Computed values

1. Ga16Ir15 (R-3m): r2SCAN heat of formation -0.45 eV/atom